Computed values

Crystal & Symmetry & System & Theory & Remark & Result \\
\hline
S$_{8}$TiZr$_{3}$ & - & P substituting for S (next to 1 Ti and 2 Zr) in a sheet, 1 in 24 & PET-OMAD-S (machine-learned potential) & - & energy of substitution 2.40 eV \\
NiPt$_{4}$V$_{5}$ & P4/mmm & - & PBEsol & - & formation energy -0.49 eV per atom \\
Au$_{2}$MnZn & - & thin (110)-oriented layer, about 9 Å thick, with Ag for the outermost Au & r2SCAN & - & electron work function 4.44 eV \\
NiRu & P3m1 & Cu substituting for Ni (site 3 of 4), 25% Cu & r²SCAN-L & - & density of states within about 0.4 eV of the Fermi energy 1.193 states/eV per atom \\
Mo$_{2}$NbV$_{5}$ & I4/mmm & neutral Nb-site vacancy, 32-atom cell & PBEsol & - & density of states within about 0.4 eV of the Fermi energy 1.284 states/eV per atom \\
Al$_{2}$C$_{3}$Nb$_{2}$ & C2/m & - & PET-OMAD-S (machine-learned potential) & - & formation energy -0.03 eV per atom \\
Cd3B2O6 & P-1 & neutral Cd vacancy (site 3 of 3), 44-atom cell & HSE06 & - & computed maximum gap around the Fermi energy 2.442 eV; computed E$_{gap}$ (HOMO-LUMO) 0.103 eV; net magnetic moment of the simulation cell (spin only) 2 μ_B; maximum local spin moment 0.472 μ_B \\
BaO$_{8}$P$_{2}$Y & P$\bar{3}$m1 & Cl substituting for O (1-fold site), 1 in 24 & PBEsol & - & density of states within about 0.4 eV of the Fermi energy 0.650 states/eV per atom \\
Tl2Pd3Se4 & Fmmm & - & PBEsol & doubtful: the gap is so narrow that the bands may be crossed or inverted & computed direct band gap 0.309 eV \\
AuPt$_{2}$Zn$_{7}$ & P3m1 & - & PBEsol & - & bulk modulus B 120 GPa \\
AsPd$_{4}$ & P$\bar{4}$2$_{1}$c & - & r²SCAN+SOC & - & density of states within about 0.2 eV of the Fermi energy 0.543 states/eV per atom \\
Co2CuAl3 & P4/mmm & (110) surface, 4.0 Å film & PBEsol & - & electron work function 4.74 eV \\